formula	space group	case	functional	remark	result
ZrPd2Sn	Fm-3m	-	HISS	-	density of states N(E) averaged over approximately E_F ± 0.4 eV 0.290 states/eV per atom
Pb2FeTaO6	Amm2	neutral O monovacancy (next to 2 Ta), cell size N_atoms = 30	PBEsol	not the ground state	density of states N(E) averaged over approximately E_F ± 0.4 eV 0.279 states/eV per atom; spin polarization near E_F -72.03 %; total magnetic moment per cell 10.95 μ_B; max. atomic spin moment m_s 3.395 μ_B
PtPd3Bi8	R-3	-	HSE06	-	density of states N(E) averaged over approximately E_F ± 0.4 eV 0.372 states/eV per atom
TiAl	I41/amd	neutral Ti monovacancy, cell size N_atoms = 36	PBEsol	-	density of states N(E) averaged over approximately E_F ± 0.4 eV 0.836 states/eV per atom
Ba4AgZn	P4/mmm	Mg substituting for Zn, 1 in 4	PBEsol	-	density of states N(E) averaged over approximately E_F ± 0.4 eV 1.039 states/eV per atom
B2 IrAl	Pm-3m	As substituting for Ir, 1 in 16	AM05	-	density of states N(E) averaged over approximately E_F ± 0.4 eV 0.309 states/eV per atom
YCu4P2	P42/mnm	neutral Y monovacancy, cell size N_atoms = 28	r2SCAN+SOC	-	density of states N(E) averaged over approximately E_F ± 0.4 eV 0.222 states/eV per atom
Nb12Al3Sn	Pmmm	neutral Nb monovacancy (site 2 of 5), cell size N_atoms = 32	optPBE-vdW	-	density of states N(E) averaged over approximately E_F ± 0.4 eV 1.128 states/eV per atom
LiNi2P2	I4/mmm	neutral Ni vacancy, 25-atom cell	HSEsol	-	density of states N(E) averaged over approximately E_F ± 0.4 eV 0.370 states/eV per atom
Mo3B2	P4/mbm	Mo-site Ga (6-fold site), 1/18 substitution	HSE12s	-	density of states N(E) averaged over approximately E_F ± 0.4 eV 0.375 states/eV per atom
Li3CdTi4Al4Ga4	Fmm2	-	r2SCAN-L	-	density of states N(E) averaged over approximately E_F ± 0.4 eV 0.397 states/eV per atom
La2Rh4AlGe3	P-4m2	neutral Al self-interstitial, cell size N_atoms = 30	HSE06	-	density of states N(E) averaged over approximately E_F ± 0.4 eV 0.396 states/eV per atom
GeSi9C2	Pmm2	neutral Si monovacancy (site 9 of 9), cell size N_atoms = 48	HISS	-	density of states N(E) averaged over approximately E_F ± 0.4 eV 0.072 states/eV per atom
Sc2PSb	C2/m	-	PBEsol	-	density of states N(E) averaged over approximately E_F ± 0.4 eV 0.308 states/eV per atom; max. Γ phonon freq. (computed cell) 311.3 1/cm
In2SnGeTe4	P2/m	neutral Ge monovacancy, cell size N_atoms = 32	r2SCAN	-	density of states N(E) averaged over approximately E_F ± 0.4 eV 0.371 states/eV per atom
Y2PtSi3	P6/mmm	Zn substituting for Si, 1 in 12	r2SCAN+SOC	-	density of states N(E) averaged over approximately E_F ± 0.4 eV 0.350 states/eV per atom
TiSi2	C2/c	-	r2SCAN	-	density of states N(E) averaged over approximately E_F ± 0.4 eV 0.264 states/eV per atom
Y2ZnIn	Fm-3m	neutral interstitial H atom, cell size N_atoms = 32	HSE06	-	density of states N(E) averaged over approximately E_F ± 0.4 eV 0.481 states/eV per atom
CsKPt2O4	Pm	Cs-site Rb, 1/4 substitution	BEEF-vdW	-	density of states N(E) averaged over approximately E_F ± 0.4 eV 0.561 states/eV per atom
Pt7Ni2	P-31m	Ni-site Au, 1/6 substitution	r2SCAN+rVV10	-	density of states N(E) averaged over approximately E_F ± 0.4 eV 0.941 states/eV per atom; spin polarization near E_F -25.49 %; total magnetic moment per cell 11.3 μ_B; max. atomic spin moment m_s 1.244 μ_B
VCo3Si5	I-4m2	neutral vanadium on the Co site (next to 8 Si), cell size N_atoms = 36	r2SCAN	-	density of states N(E) averaged over approximately E_F ± 0.4 eV 0.374 states/eV per atom
ScCu9In2	C2/m	-	r2SCAN+rVV10+SOC	-	density of states N(E) averaged over approximately E_F ± 0.4 eV 0.461 states/eV per atom
HfZr3Ta2N6	Cm	N-site S (next to 2 Hf, 2 Ta and 2 Zr), 1/18 substitution	r2SCAN+rVV10	-	density of states N(E) averaged over approximately E_F ± 0.4 eV 0.339 states/eV per atom
Hf3TiBi2P2	P3m1	-	PBEsol	-	density of states N(E) averaged over approximately E_F ± 0.4 eV 0.365 states/eV per atom; G_H 67.48 GPa; Young's modulus E in the Hill approximation 170.4 GPa; stiffness matrix element C11 179.3 GPa; stiffness matrix element C12 78.96 GPa; stiffness matrix element C13 92.60 GPa